Calculated properties

[r2SCAN] La/GaP(110): ΦBn = 1.15 eV
[LDA] La on 2-plane ZnSe on GaAs(110): ΦBn = 0.776 eV, work of separation W_sep = 1.08 J m-2
[LDA] Al/Si(110) with an interlayer of H: ΦBn = 0.441 eV, decimal logarithm of the density of states at the middle of the band gap = 14.17 per eV and cm², work of separation W_sep = 0.376 J m-2
[r2SCAN] Pt/H/GaAs(110): ΦBn = 0.841 eV
[PBE] Ir on 1-plane Si on GaP(110): ΦBn = 1.39 eV, decimal logarithm of the density of states at the middle of the band gap = 13.77 per eV and cm², work of separation W_sep = 2.74 J m-2
[PBE] (110) GaP substrate covered with 3 atomic planes of MgS followed by Ca: ΦBn = 1.49 eV, decimal logarithm of the density of states at the middle of the band gap = 12.31 per eV and cm², work of separation W_sep = 1.34 J m-2
[r2SCAN] Ti contact to GaP(110) through H-capped 2-atomic-layer Si: ΦBn = 1.64 eV
[PBE] Al on 3-plane AlP on Ge(110): ΦBn = 0.989 eV, decimal logarithm of the density of states at the middle of the band gap = 13.14 per eV and cm², work of separation W_sep = 1.65 J m-2
[PBE] A-type NiSi2/Si with B on 1/3 of the sites in plane 1 at a doping level of 2.5 × 10²⁰/cm³: ΦBn = 0.646 eV, work of separation W_sep = 2.34 J m-2, penetration of EF into the bands of the slab = 0.071 eV, log₁₀(p-type contact resistivity ρc) = -9.16 Ω cm²
[LDA] type-B CoSi2/Si interface with 2/3 ML As in plane 2 and a doping concentration of 3 × 10²⁰ cm⁻³: ΦBn = -0.118 eV, work of separation W_sep = 2.74 J m-2, penetration of EF into the bands of the slab = 0.12 eV, common logarithm of the n-contact specific contact resistance = -9.47 Ω cm²
[PBE] Sc3Si5 contact to 3 × 10²⁰ cm⁻³ doped Si with 1/3 monolayer of Ga in atomic plane 1: ΦBn = 0.260 eV, work of separation W_sep = 2.64 J m-2, penetration of EF into the bands of the slab = 0.00 eV, log₁₀(p-type contact resistivity ρc) = -8.81 Ω cm²
[PBEsol interface lineup with HSE06 bulk band edges including spin-orbit coupling] Lu3Si5/Si interface at a doping concentration of 3 × 10²⁰ cm⁻³: ΦBn = 0.331 eV